Formula & Symmetry & Case & Functional & Remark & ε$_s$ & experimental value \\
\hline
ZrTiPt$_2$Si$_2$ & P-4m2 & - & PBEsol & doubtful & 21.9 & - \\
NaLuRuH$_6$ & F-43m & +2.25% shear strain between [110] and [001] & PBEsol & - & 12.7 & - \\
Na$_2$LaBiS$_4$ & P2/m & +0.5% uniaxial strain along [100] & PBEsol & - & 27.6 & - \\
zinc silicate-II & - & at 6 GPa & r²SCAN & - & 9.8 & Zn2SiO4 (willemite, R-3) at ambient pressure: static permittivity 6.5 (ceramic, microwave frequency, up to 97% dense) \\
Si$_2$GeO$_6$ & Cm & - & r²SCAN & - & 9.8 & - \\
thortveitite-type indium disilicate & - & -2.4% uniaxial strain along [010], other dimensions held & r²SCAN & - & 8.7 & - \\
rhombohedral Ba$_2$BiSbO$_6$ & - & at 2 GPa & r²SCAN & - & 28.0 & - \\
Sc$_3$InAl$_2$N$_6$ & P-3m1 & - & PBEsol & - & 34.7 & - \\
AlScCu$_2$Se$_4$ & I$\bar{4}$2m, no. 121 & - & PBEsol & doubtful & 11.2 & - \\
CsKSe & P4$_2$/mmc & - & PBEsol & - & 7.8 & - \\
Mg$_5$S$_3$SeTe & Imm2 & +6.75% shear strain between [100] and [010] & PBEsol & - & 7.3 & - \\
Ca2CdTe3 & P-3m1 & - & r²SCAN & - & 19.1 & - \\
Mg4GeSe5 & I4/m & - & PBEsol & - & 67.6 & - \\
Cu$_2$GaAlS$_4$ & I-42m & - & PBEsol & doubtful & 9.9 & - \\
In$_2$TiF$_6$ & C2/m & +4.5% shear strain between [001] and [010] & PBEsol & - & 28.1 & - \\
Mg3Zn3S2Te3Se & Cm & - & PBEsol & - & 9.4 & - \\